[DD-RSH-CAM] zircon (ZrSiO4), interstitial Ru (Ru_i): Ru–O nearest-neighbour bond length for charge +5 = 1.77 Å, Ru–O nearest-neighbour bond length for charge +4 = 1.92 Å, Ru–O nearest-neighbour bond length for charge +3 = 1.98 Å, Ru–O nearest-neighbour bond length for charge +2 = 2.03 Å, Ru–O nearest-neighbour bond length for charge +1 = 2.03 Å, Ru–O nearest-neighbour bond length for charge 0 = 2.01 Å